First-principles data

aqueous-phase Si-H oxidation of Si(OH)3-H by H2O2 with HF, 3 more H2O in the explicit shell, preassociated etchant at 1 mol/L, alternative to the lowest route, oxidation via several elementary steps; ωB97M-V/C-PCM//B3LYP-D4 (remark: this method missed its lab check; a structure keeps a stray imaginary mode; probably too high, as this functional overestimates saddles with a long O-O bond); ΔG‡ at 25 °C (maximum rise in G from the reactants or any prior minimum) 118.3 kJ mol⁻¹
MoP (P-6m2), Si diffusion by exchange with a vacancy, P-site substitutional–vacancy pair, vacancy also on the P site; RPBE on r2SCAN geometries (remark: the same calculation in r2SCAN missed its lab check); activation energy of diffusion at a fixed vacancy concentration 1.84 eV
5-layer stack of InSe in AbbA BccB CaaC BccB AbbA stacking, anion positions in capital letters, lowest atomic plane first; rev-vdW-DF2 with spin-orbit coupling (remark: not checked against measurements); calculated E_gap 0.50 eV
zinc-blende Si0.5Ge0.5, Nb_Si, an ordered alloy, charge -1, spin 1, about Td symmetry, nucleus: Nb with 4 Ge at 2.53 Å, part of the defect and with the most spin; PBEsol on HSE06 geometries (remark: transition-metal guests' couplings missed their lab check; the orbital term is left out, and may be large); dipolar ⁹³Nb hyperfine coupling T (A∥ = A_iso + 2T) 0.00 MHz
reaction AlH2(iPr-amd)* → AlH2* + iPr-amd* on Al/Cu-terminated θ-CuAl2(101), iPr-amd: N,N'-diisopropylacetamidinate; RPBE//rev-vdW-DF2; E_TS relative to the gas-phase reactant 1.37 eV
Q³ α-cristobalite SiO2(101) surface (4.9 SiOH nm⁻²), band of the O-H stretch of hydrogen-bonded OH bonded to Si (one mode per cell) at the reacting site before the step O-Ru(C5H5)* + H2O + H2O → O-Ru(OH)* + CpH + H2O (earlier: RuCp2 binds at O-H and loses Cp as CpH), simulation cell of 1.6 nm²; r2SCAN+rVV10 (remark: such values missed their lab check in r2SCAN+rVV10; rough for a hydrogen-bonded group); anharmonic vibrational frequency in the Morse approximation 3307 cm-1
Co (Fm-3m), Cu-O pair (Cu on Co's site and interstitial O), 108-site supercell, 2.00 Å apart, sharing 4 host neighbours, O beside 5 Co; r2SCAN; Cu magnetic moment 0.03 μ_B; O magnetic moment 0.15 μ_B
a Si vacancy near the interface of Al2O3 on Si(001), 4.6 Å into the Si from interface 2, the lower (001) face of Si against Al2O3, at a site bonded to 4 Si, Fermi level at the VBM of Si, against Si; r2SCAN (remark: one site in one model; not checked against measurements); formation energy (q = +2) 4.00 eV; formation energy (q = +1) 3.68 eV; formation energy (q = 0) 3.61 eV
Si–O bond cleavage in Si(OH)3-OSiH3 (a cluster model of SiO2) by H3PO4 together with H3O⁺ in aqueous solution, associative reaction path, 1 M etchant as a preformed complex, 3 added explicit waters; LC-ωPBE-D3(BJ)/SMD//B3LYP-D4 (remark: this method missed its lab check); complexation free energy at 25 °C (reactant complex minus separated reactants) 20.3 kJ mol⁻¹; ΔG‡(TS1) relative to separated reactants (Si–O formation + 2 H transfers, 25 °C) 68.5 kJ mol⁻¹; G(first intermediate, adduct) − G(separated reactants) at 25 °C 52.5 kJ mol⁻¹; G_rel of the 2nd TS (H transfer, 25 °C, reference: reactants at infinite separation) 73.0 kJ mol⁻¹; G(INT2, adduct) − G(separated reactants) at 25 °C 65.3 kJ mol⁻¹; ΔG(isolated reactants → TS3) at 25 °C with Si-O bond breaking and H transfer in TS3 70.7 kJ mol⁻¹
InGaZnO4 (P2/m), V_Zn-Al_Ga associate, ordered cation arrangement, net magnetization 1 μB (q = +1), 0 μB (q = 0); HSE06 (remark: one charge is never the lowest (negative U); the carrier changes its orbital on the way; such barriers missed their lab check, and real ones can be far lower); classical electron trapping barrier from configuration-coordinate potential energy curves, defect charge +1 before capture 0.00 eV; electron capture barrier from Marcus theory (initial charge state +1) 0.02 eV; Marcus barrier for hole capture in charge state 0 0.00 eV
amorphous InGaZnO_x (In/Ga/Zn molar ratio 1/4/1), Ga atom (bonded to 4 O; 3.80 Å from the defect) at an O vacancy holding one H (charge +1; as H on metal; the missing O was bonded to 1 In, 1 Ga and 1 Zn; nearest metals Ga at 1.9 Å, In at 2.1 Å, Zn at 2.2 Å, Ga at 3.5 Å and Zn at 3.6 Å); r2SCAN (remark: not checked against measurements; a learned potential made the glass; without the cell's charged background, about 0.2 eV higher per unit of positive charge; with the core hole its sign may differ); initial-state gallium 1s core-electron binding energy minus its mean value in the film without defects 0.20 eV; change in the atom's initial-state Ga 1s binding energy on introducing the defect 0.04 eV
4H-SiC (P63mc), Sc on Si's site, 4H polytype, quasi-cubic (k) Si site, charge -1; HSE06 (partly with r2SCAN force constants) + T-matrix (remark: not checked against measurements; the defect's scattering is probably a little low; a charged defect's resonance can depend on the cell's size; from a small supercell, whose images affect the defect strongly); lowest-lying phonon scattering resonance frequency, phase-shift derived, sharp or broad 5.5 THz